Simulation summary

## Rb2SrSe2O8 (R-3m, rhombohedral)
DFT-r2SCAN results
remark: has imaginary modes
most negative vibrational frequency of the lattice: -59 cm⁻¹
max. phonon frequency: 941 cm⁻¹
highest long-wavelength LO phonon frequency ωLO: 941 cm⁻¹

## beta-lead orthovanadate
DFT-r2SCAN results
remark: has imaginary modes
most negative vibrational frequency of the lattice: -36 cm⁻¹
max. phonon frequency: 916 cm⁻¹
highest long-wavelength LO phonon frequency ωLO: 916 cm⁻¹

## SeF (P1, triclinic)
r2SCAN+rVV10 results
remark: has imaginary modes
most negative vibrational frequency of the lattice: -16 cm⁻¹
max. phonon frequency: 665 cm⁻¹
highest long-wavelength LO phonon frequency ωLO: 665 cm⁻¹

## Ti2GeO6 (P42/mnm)
DFT-r2SCAN results
remark: has imaginary modes
most negative vibrational frequency of the lattice: -46 cm⁻¹
max. phonon frequency: 817 cm⁻¹

## AgNb(PO4)2 (C2/m)
DFT-r2SCAN results
remark: has imaginary modes
most negative vibrational frequency of the lattice: -43 cm⁻¹
max. phonon frequency: 1272 cm⁻¹
highest long-wavelength LO phonon frequency ωLO: 1272 cm⁻¹

## NbCrCa2O6 (I4/m, tetragonal)
r2SCAN+U results
remark: has imaginary modes
most negative vibrational frequency of the lattice: -124 cm⁻¹
max. phonon frequency: 846 cm⁻¹

## Sr3SnTe4 (P4/mmm)
r2SCAN+rVV10 results
remark: has imaginary modes
most negative vibrational frequency of the lattice: -66 cm⁻¹
max. phonon frequency: 164 cm⁻¹
highest long-wavelength LO phonon frequency ωLO: 164 cm⁻¹

## Cs2S2O7 (C2/c)
DFT-r2SCAN results
remark: has imaginary modes
most negative vibrational frequency of the lattice: -22 cm⁻¹
max. phonon frequency: 1324 cm⁻¹
highest long-wavelength LO phonon frequency ωLO: 1324 cm⁻¹

## FeNbMoO6 (P42nm)
r2SCAN+U results
remark: has imaginary modes
most negative vibrational frequency of the lattice: -37 cm⁻¹
max. phonon frequency: 842 cm⁻¹

## pyrargyrite Ag3SbS3 (R3c)
r2SCAN+rVV10 results
remark: has imaginary modes
most negative vibrational frequency of the lattice: -15 cm⁻¹
max. phonon frequency: 333 cm⁻¹

## HfCoSr2O6 (P4/mmm, tetragonal)
r2SCAN+U results
remark: has imaginary modes
most negative vibrational frequency of the lattice: -295 cm⁻¹

## IrBi2SrO6 (P21/c, monoclinic)
DFT-r2SCAN results
remark: has imaginary modes
most negative vibrational frequency of the lattice: -21 cm⁻¹
max. phonon frequency: 614 cm⁻¹

## gadolinium aluminate (Imma, orthorhombic)
DFT-r2SCAN results
remark: has imaginary modes
most negative vibrational frequency of the lattice: -84 cm⁻¹
max. phonon frequency: 776 cm⁻¹

## SrSnTe2 (P4/mmm)
r2SCAN+rVV10 results
remark: has imaginary modes
most negative vibrational frequency of the lattice: -66 cm⁻¹
max. phonon frequency: 158 cm⁻¹
highest long-wavelength LO phonon frequency ωLO: 158 cm⁻¹

## potassium hexafluoroaluminate (Fm-3m, cubic)
DFT-r2SCAN results
remark: has imaginary modes
most negative vibrational frequency of the lattice: -83 cm⁻¹
max. phonon frequency: 668 cm⁻¹
highest long-wavelength LO phonon frequency ωLO: 668 cm⁻¹

## MoMgF5 (C2/c, monoclinic)
r2SCAN+U results
remark: has imaginary modes
most negative vibrational frequency of the lattice: -68 cm⁻¹
max. phonon frequency: 706 cm⁻¹
highest long-wavelength LO phonon frequency ωLO: 706 cm⁻¹